Relaxed structures from a DFT study of RuCp2 adsorbed on TiN(111), with a full layer of O in the places of the next N

They can include metastable forms and reference structures, such as a clean host or a free molecule. Learned potentials proposed many of the starting structures, and made any amorphous part.

A slab (C10H10N36O24RuTi48), relaxed in r2SCAN+rVV10 with the first 48 atoms held:
129
Lattice="10.3475 0 0 -5.1737 8.9612 0 0 0 30" pbc="T T F"
O 1.725 0 5
O 6.898 0 5
O -0.862 1.494 5
O 4.311 1.494 5
O 1.725 2.987 5
O 6.898 2.987 5
O -0.862 4.481 5
O 4.311 4.481 5
O -3.449 5.974 5
O 1.725 5.974 5
O -0.862 7.468 5
O 4.311 7.468 5
Ti 3.449 0 5.95
Ti 8.623 0 5.95
Ti 0.862 1.494 5.95
Ti 6.036 1.494 5.95
Ti -1.725 2.987 5.95
Ti 3.449 2.987 5.95
Ti 0.862 4.481 5.95
Ti 6.036 4.481 5.95
Ti -1.725 5.974 5.95
Ti 3.449 5.974 5.95
Ti -4.311 7.468 5.95
Ti 0.862 7.468 5.95
N 0 0 7.17
N 5.174 0 7.17
N 2.587 1.494 7.17
N 7.761 1.494 7.17
N 0 2.987 7.17
N 5.174 2.987 7.17
N -2.587 4.481 7.17
N 2.587 4.481 7.17
N 0 5.974 7.17
N 5.174 5.974 7.17
N -2.587 7.468 7.17
N 2.587 7.468 7.17
Ti 1.725 0 8.389
Ti 6.898 0 8.389
Ti -0.862 1.494 8.389
Ti 4.311 1.494 8.389
Ti 1.725 2.987 8.389
Ti 6.898 2.987 8.389
Ti -0.862 4.481 8.389
Ti 4.311 4.481 8.389
Ti -3.449 5.974 8.389
Ti 1.725 5.974 8.389
Ti -0.862 7.468 8.389
Ti 4.311 7.468 8.389
N 3.45 0.002 9.609
N 8.623 0.002 9.609
N 0.863 1.494 9.61
N 6.037 1.495 9.611
N -1.724 2.988 9.609
N 3.45 2.989 9.61
N 0.863 4.482 9.608
N 6.036 4.482 9.609
N -1.725 5.976 9.61
N 3.45 5.976 9.61
N -4.311 7.469 9.609
N 0.863 7.469 9.609
Ti 0 0.001 10.82
Ti 5.174 0.002 10.822
Ti 2.589 1.496 10.819
Ti 7.764 1.495 10.822
Ti 0.001 2.991 10.82
Ti 5.175 2.991 10.822
Ti -2.587 4.481 10.819
Ti 2.587 4.482 10.82
Ti 0.002 5.976 10.819
Ti 5.176 5.976 10.823
Ti -2.587 7.472 10.821
Ti 2.588 7.471 10.819
N 1.727 0 12.06
N 6.899 0.003 12.059
N -0.863 1.495 12.057
N 4.312 1.495 12.06
N 1.726 2.991 12.057
N 6.898 2.99 12.06
N -0.86 4.482 12.055
N 4.313 4.483 12.06
N -3.451 5.977 12.059
N 1.725 5.976 12.057
N -0.861 7.473 12.057
N 4.313 7.47 12.06
Ti 3.454 0.012 13.309
Ti 8.628 0.009 13.301
Ti 0.866 1.503 13.285
Ti 6.043 1.507 13.302
Ti -1.718 3.001 13.294
Ti 3.456 2.999 13.298
Ti 0.866 4.488 13.304
Ti 6.045 4.493 13.307
Ti -1.718 5.986 13.279
Ti 3.455 5.985 13.298
Ti -4.305 7.482 13.31
Ti 0.867 7.48 13.3
O -0.001 0.003 14.233
O 5.174 0 14.232
O 2.587 1.497 14.233
O 7.764 1.495 14.235
O 0.001 2.988 14.228
O 5.173 2.99 14.233
O -2.586 4.483 14.234
O 2.584 4.483 14.235
O 0.001 5.974 14.224
O 5.174 5.976 14.233
O -2.586 7.468 14.232
O 2.584 7.467 14.233
H 9.267 1.745 16.367
H 1.595 2.134 16.415
H -1.55 5.347 16.385
H 1.123 5.732 16.496
C -0.464 1.824 17.249
C 0.949 2.03 17.273
C -0.954 5.428 17.28
C 0.459 5.628 17.34
Ru -0.031 3.71 18.269
C -0.922 1.742 18.599
C 1.364 2.073 18.639
C -1.444 5.337 18.618
C 0.842 5.661 18.715
H 8.404 1.59 18.911
H -2.473 5.186 18.905
H 2.375 2.216 18.988
H 1.845 5.799 19.089
C 0.208 1.897 19.459
C -0.334 5.481 19.506
H 0.192 1.883 20.538
H -0.377 5.46 20.584
